Langmuir–Hinshelwood step H2O* + Cl* → HCl* + OH* on the (111) surface of Rh precovered with 6.0 Cl per nm², slab area 1.01 × 10⁻¹⁴ cm² per cell
functional: RPBE//rev-vdW-DF2
remark: not checked against measurements
reaction energy at infinite separation of the adsorbed species: 1.26 eV

Mo(110), with half a layer of O in threefold hollows (2×1), reaction Ru(dmbd)(CO)3 → C9H9O3Ru* + H* (by C-H scission, on the surface's metal atoms; Ru(dmbd)(CO)3 = tricarbonyl(2,3-dimethylbutadiene)ruthenium), 1.12 nm² cell
functional: rev-vdW-DF2//r2SCAN+rVV10
remark: not checked against measurements
reaction energy from the separated reactants to the adsorbed products: -0.51 eV

dissociation of adsorbed SiH2I into SiH2* and I* on Si-terminated t-MoSi2(112) (tetragonal)
functional: rev-vdW-DF2
remark: not checked against measurements
reaction energy at infinite separation of the adsorbed species: -0.49 eV

bare Co(0001), reaction MoCl5 → MoCl4* + Cl* at a full inhibitor layer of aniline (bound by aniline → C6H6N* + ½ H2; 2.0 per nm²), less one molecule per cell,, 1.47 nm² cell
functional: optB88-vdW//r2SCAN+rVV10
remark: not checked against measurements; its electronic state is in doubt
reaction energy from the separated reactants to the adsorbed products: -4.53 eV

dimerized Si(100)-(2×1) surface saturated with one Cl atom per dimer atom, reaction GeCl4 → GeCl3* + Cl* (opening one of the surface's Si-Si bonds), 1.18 nm² of surface per supercell
functional: optB88-vdW//r2SCAN+rVV10
remark: not checked against measurements
reaction energy from the separated reactants to the adsorbed products: 0.98 eV

the reaction Mo(NH)(OH)* → Mo(OH)* + NH* on Mo/N-terminated β-Mo2N(001)
functional: r2SCAN+rVV10//rev-vdW-DF2
remark: this method puts whole depositions too far uphill
reaction energy at infinite separation of the adsorbed species: 0.89 eV

hydrogenated amorphous silicon carbonitride (SiCN:H) with 39% H (modelled as Si36N22C28H54), reaction Si-N + H2O → Si-OH + H-N of one molecule with one Si-N bond, mean over 3 typical bonds
functional: rev-vdW-DF2 on r2SCAN+rVV10 geometries
remark: the same calculation in r2SCAN+rVV10 missed its lab check on reaction energies; the glass is a bond-switching model; at some sites the attacked bond doesn't fully break
overall reaction energy from the free gas molecule and guest-free glass to the product (negative if downhill): 0.62 eV

reaction Ru(Me-amd)2(CO)* → Ru(Me-amd)2* + CO* on Al-terminated RuAl(100), Me-amd: N,N'-dimethylacetamidinate
functional: optB88-vdW//rev-vdW-DF2
remark: this method puts whole depositions too far uphill
reaction energy at infinite separation of the adsorbed species: 1.61 eV